DFT results

r²SCAN-D4//ωB97X-D3(BJ) gives the gas-phase dissociative ionization e⁻ + Zr(NEtMe)4 → Zr(NEtMe)3⁺ (rearranged) + NEtMe + 2 e⁻ (remark: not checked against measurements) a reaction threshold energy from thermochemistry at 0 K of 8.27 eV.